Rb2Pt(CN)4 (Imma), electrons / r²SCAN + SOC / Seebeck coefficient α for a doping density of 1e+18/cm³ at 600 K: -600 μV K⁻¹ / Seebeck coefficient α for a doping density of 1e+19/cm³ at 600 K: -403 μV K⁻¹ / Seebeck coefficient α for a doping density of 1e+20/cm³ at 600 K: -218 μV K⁻¹ / Seebeck coefficient α for a doping density of 1e+21/cm³ at 600 K: -55 μV K⁻¹
Sr₃SnSe₄ (P4/mmm), hole-type charge carriers / HSE06 + SOC / Seebeck coefficient α for a doping density of 1e+18/cm³ at 600 K: 480 μV K⁻¹ / Seebeck coefficient α for a doping density of 1e+19/cm³ at 600 K: 283 μV K⁻¹ / Seebeck coefficient α for a doping density of 1e+20/cm³ at 600 K: 98 μV K⁻¹
LaYZr₂O₇ (Imma), n-type conduction / HSE06 + SOC / Seebeck coefficient α for a doping density of 1e+18/cm³ at 600 K: -551 μV K⁻¹ / Seebeck coefficient α for a doping density of 1e+19/cm³ at 600 K: -354 μV K⁻¹ / Seebeck coefficient α for a doping density of 1e+20/cm³ at 600 K: -171 μV K⁻¹ / Seebeck coefficient α for a doping density of 1e+21/cm³ at 600 K: -46 μV K⁻¹
HfW₂O₈ (P3̄m1), hole-type charge carriers / r²SCAN + SOC / Seebeck coefficient α for a doping density of 1e+18/cm³ at 600 K: 846 μV K⁻¹ / Seebeck coefficient α for a doping density of 1e+19/cm³ at 600 K: 648 μV K⁻¹ / Seebeck coefficient α for a doping density of 1e+20/cm³ at 600 K: 450 μV K⁻¹ / Seebeck coefficient α for a doping density of 1e+21/cm³ at 600 K: 253 μV K⁻¹
FeOCl-type TiNBr, hole-type charge carriers / r²SCAN + SOC (remark: The undoped crystal's own electrons and holes change the coefficient by 10 μV/K or more up to 10¹⁸ per cm³ at 900 K, and the second set's often at heavier doping and lower temperature too. Those values hang on the gap, and on giving electrons and holes the same relaxation time. r2SCAN usually makes a gap too narrow. HSE06 gives these bands a gap of 1.61 eV) / Seebeck coefficient α for a doping density of 1e+18/cm³ at 600 K: 538 μV K⁻¹ / Seebeck coefficient α for a doping density of 1e+19/cm³ at 600 K: 341 μV K⁻¹ / Seebeck coefficient α for a doping density of 1e+20/cm³ at 600 K: 150 μV K⁻¹ / Seebeck coefficient α for a doping density of 1e+21/cm³ at 600 K: 49 μV K⁻¹
double perovskite Sr₂InSbO₆, hole-type charge carriers / r²SCAN + SOC / Seebeck coefficient α for a doping density of 1e+18/cm³ at 600 K: 770 μV K⁻¹ / Seebeck coefficient α for a doping density of 1e+19/cm³ at 600 K: 571 μV K⁻¹ / Seebeck coefficient α for a doping density of 1e+20/cm³ at 600 K: 374 μV K⁻¹ / Seebeck coefficient α for a doping density of 1e+21/cm³ at 600 K: 183 μV K⁻¹
Ag2BeSnSe4 (I-42m), electrons / r²SCAN + SOC (remark: The undoped crystal's own electrons and holes change the coefficient by 10 μV/K or more up to 10¹⁹ per cm³ at 600 K and up to 10¹⁹ at 900 K, and the second set's often at heavier doping and lower temperature too. Those values hang on the gap, and on giving electrons and holes the same relaxation time. r2SCAN usually makes a gap too narrow. HSE06 gives these bands a gap of 0.64 eV) / Seebeck coefficient α for a doping density of 1e+18/cm³ at 600 K: -122 μV K⁻¹ / Seebeck coefficient α for a doping density of 1e+19/cm³ at 600 K: -147 μV K⁻¹ / Seebeck coefficient α for a doping density of 1e+20/cm³ at 600 K: -114 μV K⁻¹
Pd₃V₂S₈ (P3̄m1), n-type conduction / r²SCAN + SOC (remark: The undoped crystal's own electrons and holes change the coefficient by 10 μV/K or more up to 10¹⁸ per cm³ at 900 K, and the second set's often at heavier doping and lower temperature too. Those values hang on the gap, and on giving electrons and holes the same relaxation time. r2SCAN usually makes a gap too narrow. HSE06 gives these bands a gap of 1.71 eV) / Seebeck coefficient α for a doping density of 1e+18/cm³ at 600 K: -647 μV K⁻¹ / Seebeck coefficient α for a doping density of 1e+19/cm³ at 600 K: -450 μV K⁻¹ / Seebeck coefficient α for a doping density of 1e+20/cm³ at 600 K: -256 μV K⁻¹ / Seebeck coefficient α for a doping density of 1e+21/cm³ at 600 K: -88 μV K⁻¹
Cu₂CdSnTe₃Se (Cm), hole-type charge carriers / HSE06 + SOC / Seebeck coefficient α for a doping density of 1e+18/cm³ at 600 K: 478 μV K⁻¹ / Seebeck coefficient α for a doping density of 1e+19/cm³ at 600 K: 336 μV K⁻¹ / Seebeck coefficient α for a doping density of 1e+20/cm³ at 600 K: 171 μV K⁻¹ / Seebeck coefficient α for a doping density of 1e+21/cm³ at 600 K: 65 μV K⁻¹
Mg₄P₆N₁₂S (I4̄3m), n-type conduction / r²SCAN + SOC / Seebeck coefficient α for a doping density of 1e+18/cm³ at 600 K: -492 μV K⁻¹ / Seebeck coefficient α for a doping density of 1e+19/cm³ at 600 K: -296 μV K⁻¹ / Seebeck coefficient α for a doping density of 1e+20/cm³ at 600 K: -123 μV K⁻¹
SrY₂O₄ (Pnma), hole-type charge carriers / r²SCAN + SOC / Seebeck coefficient α for a doping density of 1e+18/cm³ at 600 K: 754 μV K⁻¹ / Seebeck coefficient α for a doping density of 1e+19/cm³ at 600 K: 556 μV K⁻¹ / Seebeck coefficient α for a doping density of 1e+20/cm³ at 600 K: 359 μV K⁻¹ / Seebeck coefficient α for a doping density of 1e+21/cm³ at 600 K: 176 μV K⁻¹
ximengite (BiPO₄), n-type conduction / r²SCAN + SOC / Seebeck coefficient α for a doping density of 1e+18/cm³ at 600 K: -713 μV K⁻¹ / Seebeck coefficient α for a doping density of 1e+19/cm³ at 600 K: -515 μV K⁻¹ / Seebeck coefficient α for a doping density of 1e+20/cm³ at 600 K: -317 μV K⁻¹ / Seebeck coefficient α for a doping density of 1e+21/cm³ at 600 K: -126 μV K⁻¹